Computed values

a-InGaO (In:Ga = 2:1), O atom (bonded to 3 In and 1 Ga; 3.51 Å from the defect) at interstitial H (charge +1; as a hydroxyl; nearest metals In at 2.5 Å, In at 2.5 Å, In at 2.6 Å, In at 2.9 Å and Ga at 3.0 Å) by LAK on r2SCAN geometries (remark: such values missed their lab check; a learned potential made the glass) -> quadrupole coupling C_Q of ¹⁷O 3.29 MHz